{"compound": "TiNbCrMnNi", "space_group": "P2₁/m, #11", "method": "r²SCAN", "calculated density [g/cm3]": 7.36, "formation energy with respect to competing phases [meV per atom]": 62, "cohesive energy of the solid [eV atom⁻¹]": 4.61, "N(E_F) [per eV per atom]": 0.50}
{"compound": "LiAgAl2Te4", "space_group": "Pm", "method": "r2SCAN+rVV10", "calculated density [g/cm3]": 4.88, "formation energy with respect to competing phases [meV per atom]": 112, "cohesive energy of the solid [eV atom⁻¹]": 3.29}
{"compound": "Mg₂CrRuO₆", "space_group": "R3, #146", "method": "r2SCAN+U", "calculated density [g/cm3]": 4.91, "formation energy with respect to competing phases [meV per atom]": 26}
{"compound": "AlSi₅B₂₃", "space_group": "P1, #1", "method": "r2SCAN+rVV10", "calculated density [g/cm3]": 2.44, "cohesive energy of the solid [eV atom⁻¹]": 5.98}